{"formula": "SrCu2O2", "sg": "I41/amd, No. 141", "case": "-0.8% uniaxial strain along [110]", "xc": "r2SCAN", "elastic strain energy [meV/atom]": 0.175, "uniaxial normal stress (compression negative) [GPa]": -0.483}
{"formula": "scheelite-type ScVO4", "sg": "I41/a", "case": "+0.75% biaxial strain in the (001) plane", "xc": "r2SCAN+rVV10", "elastic strain energy [meV/atom]": 1.280, "mean in-plane stress σ_∥ (positive = tensile) [GPa]": 2.631}
{"formula": "Mg2HgZn2Se5", "sg": "R3m, No. 160", "case": "+3% uniaxial strain along [11-20], other dimensions held", "xc": "PET-OMat-S+D3(BJ) (machine-learned potential)", "elastic strain energy [meV/atom]": 5.525, "uniaxial normal stress (compression negative) [GPa]": 2.276}
{"formula": "CdZnSeTe", "sg": "R3m, No. 160", "case": "+0.8% biaxial strain in the (10-10) plane", "xc": "r2SCAN", "elastic strain energy [meV/atom]": 0.780, "mean in-plane stress σ_∥ (positive = tensile) [GPa]": 0.659}
{"formula": "MgInAlO4", "sg": "R3m, No. 160", "case": "+3% uniaxial strain along [0001], other dimensions held", "xc": "PBEsol", "elastic strain energy [meV/atom]": 7.612, "uniaxial normal stress (compression negative) [GPa]": 7.471}
{"formula": "Cr2AlB", "sg": "P63/mmc, No. 194", "case": "+1.6% uniaxial strain along [11-20], other dimensions held", "xc": "SevenNet-0 (machine-learned potential)", "elastic strain energy [meV/atom]": 2.690, "uniaxial normal stress (compression negative) [GPa]": 4.782}
{"formula": "In3Ga2AsSb4", "sg": "R3m", "case": "-1.5% uniaxial strain along [0001]", "xc": "PET-OMAD-S (machine-learned potential)", "elastic strain energy [meV/atom]": 1.584, "uniaxial normal stress (compression negative) [GPa]": -1.112}
{"formula": "Fr6Se2IBr", "sg": "P-6m2, No. 187", "case": "+2% biaxial strain in the (0001) plane, other dimensions held", "xc": "r2SCAN", "elastic strain energy [meV/atom]": 2.277, "mean in-plane stress σ_∥ (positive = tensile) [GPa]": 0.285}
{"formula": "Ga3AlPAs3", "sg": "Amm2, No. 38", "case": "+1.5% biaxial strain in the (001) plane, other dimensions held", "xc": "PBEsol+D3(BJ)", "elastic strain energy [meV/atom]": 5.267, "mean in-plane stress σ_∥ (positive = tensile) [GPa]": 2.531}
{"formula": "CuInGeS4", "sg": "I-4, No. 82", "case": "+3% biaxial strain in the (100) plane", "xc": "SevenNet-l3i5 (machine-learned potential)", "elastic strain energy [meV/atom]": 6.619, "mean in-plane stress σ_∥ (positive = tensile) [GPa]": 1.496}
{"formula": "Sr3Ca3GeO8", "sg": "C2/m", "case": "+3% biaxial strain in the (001) plane", "xc": "r2SCAN+D3(BJ)", "elastic strain energy [meV/atom]": 18.66, "mean in-plane stress σ_∥ (positive = tensile) [GPa]": 6.108}
{"formula": "InGaZnO4", "sg": "R3m, No. 160", "case": "+0.75% uniaxial strain along [1-100]", "xc": "PBEsol", "elastic strain energy [meV/atom]": 0.321, "uniaxial normal stress (compression negative) [GPa]": 1.169}
{"formula": "Rh3Cu6InSn2", "sg": "C2/m, No. 12", "case": "+4.5% shear strain between [010] and [100]", "xc": "PET-OMat-S (machine-learned potential)", "elastic strain energy [meV/atom]": 5.023, "stress in shear [GPa]": 2.474}
{"formula": "Hg2Zn2Se3Te", "sg": "Cm", "case": "-2.4% biaxial strain in the (001) plane", "xc": "PBEsol", "elastic strain energy [meV/atom]": 6.789, "mean in-plane stress σ_∥ (positive = tensile) [GPa]": -1.702}
{"formula": "CsZn4BiAs2", "sg": "P4/mmm, No. 123", "case": "+2% uniaxial strain along [001]", "xc": "HSE06", "elastic strain energy [meV/atom]": 1.227, "uniaxial normal stress (compression negative) [GPa]": 0.781}
{"formula": "Cd5Hg2S6Se", "sg": "Imm2, No. 44", "case": "-2% uniaxial strain along [100]", "xc": "PBEsol", "elastic strain energy [meV/atom]": 1.545, "uniaxial normal stress (compression negative) [GPa]": -0.970}
{"formula": "3R-AgGaO2", "case": "-3% uniaxial strain along [0001]", "xc": "PET-MAD-S 1.6 (machine-learned potential)", "elastic strain energy [meV/atom]": 13.51, "uniaxial normal stress (compression negative) [GPa]": -12.13}
{"formula": "SrZnO2", "sg": "R-3m, No. 166", "case": "+2.4% biaxial strain in the (0001) plane", "xc": "PBEsol", "elastic strain energy [meV/atom]": 5.038, "mean in-plane stress σ_∥ (positive = tensile) [GPa]": 2.068}
{"formula": "wolframite-type MgWO4", "sg": "P2/c, No. 13", "case": "+1.6% biaxial strain in the (001) plane, other dimensions held", "xc": "r2SCAN", "elastic strain energy [meV/atom]": 5.477, "mean in-plane stress σ_∥ (positive = tensile) [GPa]": 4.789}
{"formula": "FeSi-type RuSi", "sg": "P213, No. 198", "case": "+0.5% uniaxial strain along [110]", "xc": "r2SCAN", "elastic strain energy [meV/atom]": 0.306, "uniaxial normal stress (compression negative) [GPa]": 1.498}
{"formula": "Mg5ZnO6", "sg": "R32", "case": "+1% biaxial strain in the (0001) plane, other dimensions held", "xc": "WC", "elastic strain energy [meV/atom]": 2.077, "mean in-plane stress σ_∥ (positive = tensile) [GPa]": 2.826}
{"formula": "ε-Ag3Sn", "sg": "Pmmn, No. 59", "case": "-2% biaxial strain in the (001) plane", "xc": "MACE-MPA-0 (machine-learned potential)", "elastic strain energy [meV/atom]": 3.872, "mean in-plane stress σ_∥ (positive = tensile) [GPa]": -1.635}
{"formula": "Sb2S2Se", "sg": "R-3m", "case": "-2.25% biaxial strain in the (0001) plane, other dimensions held", "xc": "optB86b-vdW", "remark": "doubtful", "elastic strain energy [meV/atom]": 10.29}
{"formula": "Co2NiAl", "sg": "P4/mmm, No. 123", "case": "-3% uniaxial strain along [110], other dimensions held", "xc": "PET-OMat-S (machine-learned potential)", "elastic strain energy [meV/atom]": 9.817, "uniaxial normal stress (compression negative) [GPa]": -9.999}